According to PET-OMat-S (machine-learned potential), a (100)-oriented surface of InBAlAs₃ (space group Imm2, orthorhombic) (film 7.6 angstroms in thickness) has a surface energy γ of 0.5 J m⁻².
According to PBE, a (010)-oriented surface of orthorhombic PtSi (film 3.6 angstroms in thickness) has a surface energy γ of 1.1 J m⁻².
According to PBE, the (110) surface of NbZrCN (space group P4/mmm) (4.5 Å film) (remark: doubtful: it includes the strain energy of another functional's geometry) has a surface energy γ of 1.4 J m⁻².
Experiment gives CdO (Fm-3m) a mean surface energy of 0.5 J/m² (rough surface enthalpy from heat of dissolution of powder, heat of solution calorimetry). According to r2SCAN, the (110) surface of CdO (space group F-43m) (7.1 Å film) (remark: doubtful: it includes the strain energy of another functional's geometry) has a surface energy γ of 1.0 J m⁻².
At the PET-OMat-S (machine-learned potential) level, a (010)-oriented surface of Al₂AgNi (space group C2/m, monoclinic) (film 7.1 angstroms in thickness) shows a surface energy γ of 1.2 J m⁻².
According to PBE, a (10-10)-oriented surface of NbTa₂N₃ (space group P-62m, hexagonal) (film 9.0 angstroms in thickness) (remark: doubtful: it includes the strain energy of another functional's geometry) has a surface energy γ of 3.3 J m⁻².
According to PBEsol, a (010)-oriented surface of SnGeN₂ (space group Ima2, orthorhombic) (film 7.8 angstroms in thickness) (remark: doubtful: it includes the strain energy of another functional's geometry) has a surface energy γ of 1.1 J m⁻².
According to PBE, a (10-10)-oriented surface of WZ AlAs (film 10.4 angstroms in thickness) has a surface energy γ of 0.6 J m⁻².
According to PBEsol, a (100)-oriented surface of ThSbTe (space group P4/nmm, tetragonal) (film 10.9 angstroms in thickness) has a surface energy γ of 0.9 J m⁻².
At the r2SCAN level, the (110) surface of HfGeTe4 (space group Cmc21) (3.8 Å film) (remark: doubtful: it includes the strain energy of another functional's geometry) shows a surface energy γ of 0.3 J m⁻².
At the LDA level, a (001)-oriented surface of ZnMg₂O₃ (space group Immm, orthorhombic) (film 4.5 angstroms in thickness) (remark: doubtful: it includes the strain energy of another functional's geometry) shows a surface energy γ of 2.5 J m⁻².
At the r2SCAN level, a (11-20)-oriented surface of SnPb₄Te₅ (space group R-3m, rhombohedral) (film 4.5 angstroms in thickness) shows a surface energy γ of 0.2 J m⁻².
According to LDA, a (100)-oriented surface of GaIn₃Te₄ (space group I-42m, tetragonal) (film 4.1 angstroms in thickness) (remark: doubtful: it includes the strain energy of another functional's geometry) has a surface energy γ of 0.3 J m⁻².
In the lab, SiC (hexagonal, P63mc) shows a mean surface energy of 3 J/m². According to MACE-MPA-0 (machine-learned potential), a (10-10)-oriented surface of SiC (space group P6₃/mmc, hexagonal) (film 12.4 angstroms in thickness) has a surface energy γ of 1.7 J m⁻².
At the PBEsol level, a (10-10)-oriented surface of Mg₂Li (space group P-3m1, trigonal) (film 8.2 angstroms in thickness) shows a surface energy γ of 0.7 J m⁻².
At the SevenNet-0 (machine-learned potential) level, the (001) surface of YO (space group Fm-3m) (12.1 Å film) shows a surface energy γ of 0.7 J m⁻².
At the PBE level, a (11-20)-oriented surface of AlInO₃ (space group R3c, rhombohedral) (film 7.8 angstroms in thickness) shows a surface energy γ of 1.2 J m⁻².
According to r2SCAN, a (100)-oriented surface of B31 RhGe (film 5.7 angstroms in thickness) (remark: doubtful: it includes the strain energy of another functional's geometry) has a surface energy γ of 2.1 J m⁻².
According to PBEsol, a (10-10)-oriented surface of ZnHgSe₂ (space group P6₃mc, hexagonal) (film 7.2 angstroms in thickness) has a surface energy γ of 0.3 J m⁻².
According to PBE, a (11-20)-oriented surface of CdPbSSe (space group P3m1, trigonal) (film 6.1 angstroms in thickness) has a surface energy γ of 0.3 J m⁻².
At the revPBE level, a (0001)-oriented surface of Hf (space group P6/mmm, hexagonal) (film 16.2 angstroms in thickness) (remark: doubtful: it includes the strain energy of another functional's geometry) shows a surface energy γ of 1.6 J m⁻².
At the PBEsol level, the (001) surface of CoNi4 (space group C2/m) (5.2 Å film) shows a surface energy γ of 2.7 J m⁻².
As measured, GaAs (zinc-blende, F-43m) has a surface energy of 0.86 J/m² ((110) face). According to PET-OMat-S (machine-learned potential), a (11-20)-oriented surface of wurtzite GaAs (film 4.0 angstroms in thickness) has a surface energy γ of 0.4 J m⁻².
At the PBE level, a (110)-oriented surface of ZrHfO₄ (space group I4₁/a, tetragonal) (film 3.5 angstroms in thickness) shows a surface energy γ of 0.9 J m⁻².
At the PBEsol level, a (100)-oriented surface of AlInAg₂Se₄ (space group I-4, tetragonal) (film 15.0 angstroms in thickness) shows a surface energy γ of 0.6 J m⁻².
At the r2SCAN level, a (110)-oriented surface of Ag₂Sc (space group I4/mmm, tetragonal) (film 5.0 angstroms in thickness) (remark: doubtful: it includes the strain energy of another functional's geometry) shows a surface energy γ of 1.2 J m⁻².
At the MACE-MPA-0 (machine-learned potential) level, a (110)-oriented surface of SnZnNiFe (space group P4mm, tetragonal) (film 8.6 angstroms in thickness) shows a surface energy γ of 0.5 J m⁻².
According to RPBE+D3, the (010) surface of GaAl2PAs2 (space group Imm2) (12.0 Å film) (remark: doubtful: it includes the strain energy of another functional's geometry) has a surface energy γ of 0.9 J m⁻².
According to rigid-ion Morse (force field), a (010)-oriented surface of GeSiO₄ (space group Cmmm, orthorhombic) (film 6.1 angstroms in thickness) has a surface energy γ of 1.7 J m⁻².
According to PBEsol, a (100)-oriented surface of Ni₂CeGe₂ (space group I4/mmm, tetragonal) (film 4.1 angstroms in thickness) has a surface energy γ of 1.5 J m⁻².
According to PBE, a (11-20)-oriented surface of PdFe (space group R-3m, rhombohedral) (film 8.1 angstroms in thickness) has a surface energy γ of 1.6 J m⁻².
At the vdW-DF-C09 level, a (10-10)-oriented surface of RuRe (space group R-3m, rhombohedral) (film 3.9 angstroms in thickness) (remark: doubtful: it includes the strain energy of another functional's geometry) shows a surface energy γ of 3.8 J m⁻².